First-principles data

Formula & Space group & Method & Remark & Energy of mixing ΔE$_{mix}$ (reference states: GeBi$_{2}$Te$_{4}$ and GeSb$_{2}$Te$_{4}$, both in space group R$\bar{3}$m) [meV/atom] \\
\hline
monoclinic Ge$_{2}$Bi$_{3}$SbTe$_{8}$ & Pm & r²SCANh & doubtful: it includes the strain energy of another functional's geometry & 0.219 \\